DFT results

At the PBEsol on HSE06 geometries level, Bi on Ge's site next to S on Ge's site in diamond-cubic Ge (Fd-3m) (at the measured lattice, charge 0, spin 1/2, about Cs symmetry, nucleus: Ge with 4 Ge at 2.45 Å, 6.15 Å from the atom with the most spin, mean of 2 alike) (remark: this charge is never the stable one; sensitive to the k-mesh; the isotropic part lacks core polarization) shows an isotropic component of the germanium-73 hyperfine tensor of -15.4 MHz and an anisotropic ⁷³Ge hyperfine coupling constant b (A∥ = a + 2b) of -1.12 MHz.

According to r2SCAN on HSE06 geometries, Al on Ge's site next to F on O's site in alpha-quartz GeO2 (P3121) (charge -1, spin 1/2, about C1 symmetry, nucleus: Ge with 3 O at 1.79 Å, with the most spin) (remark: this charge is never the stable one; the isotropic part lacks core polarization) has an isotropic component of the germanium-73 hyperfine tensor of -824 MHz and an anisotropic ⁷³Ge hyperfine coupling constant b (A∥ = a + 2b) of -16.0 MHz.